Simulation summary

Calculations on Rb3CePa2Te6 (C2/m) with r2SCAN+rVV10 yield a nearest neighbours (Pa–Te) of 3.16 Å, a nearest neighbours (Ce–Te) of 3.22 Å and a nearest neighbours (Rb–Te) of 3.58 Å.
Calculations on SnNbI6 (C2/m) with r2SCAN+rVV10 yield a nearest neighbours (Nb–I) of 2.80 Å and a nearest neighbours (Sn–I) of 3.10 Å.
With r²SCAN, we obtain for potassium bismuth cadmium oxide (K3BiCd2O6) (C2/m, monoclinic) a nearest neighbours (Bi–O) of 2.15 Å, a nearest neighbours (Cd–O) of 2.35 Å and a nearest neighbours (K–O) of 2.66 Å.
Calculations on the Sc-Cu-Zn compound ScCu3Zn6 (P2_1/c, monoclinic) with r²SCAN yield a nearest neighbours (Cu–Zn) of 2.41 Å and a nearest neighbours (Sc–Cu) of 2.72 Å.
Calculations on Tl3ErSb2S6 (C2/m, monoclinic) with r2SCAN+rVV10 yield a nearest neighbours (Er–S) of 2.72 Å, a nearest neighbours (Sb–S) of 2.75 Å and a nearest neighbours (Tl–S) of 3.17 Å.
With r²SCAN, we obtain for Tl2CaP4O12 (I-4, tetragonal) a nearest neighbours (P–O) of 1.48 Å, a nearest neighbours (Ca–O) of 2.45 Å and a nearest neighbours (Tl–O) of 2.83 Å.
With r²SCAN, we obtain for La4Ag2GaAl (R-3m) a nearest neighbours (La–Ag) of 3.22 Å, a nearest neighbours (La–Ga) of 3.23 Å and a nearest neighbours (La–Al) of 3.34 Å.
Calculations on manganese indium chloride (MnIn2Cl4) (Pbam, orthorhombic) with r2SCAN+U+rVV10 yield a nearest neighbours (Mn–Cl) of 2.50 Å and a nearest neighbours (In–Cl) of 2.97 Å.